First-principles data

Q: What does r²SCAN give for the (010) surface of ScFeB4 (Pbam) (ending in B over B and Sc)?
A: The surface energy is 3.44 J/m2.

Task: estimate the r2SCAN+U result for the inverse trirutile WV2O6(100) surface (top layer 3 O, then V2W).
Answer: outer atoms move out from slab middle (O) 0.08 Å